DFT results

| compound | space group | case | functional | average nearest-neighbor distance ⟨dNN⟩ [Å] | extent of the slab's atomic coordinates along the surface normal [Å] | separation of the closest pair of atoms [Å] |
|---|---|---|---|---|---|---|
| HfPdCuGa | F-43m | (110) surface, 8.8 Å film | r²SCAN | 2.610 | 7.574 | 2.579 |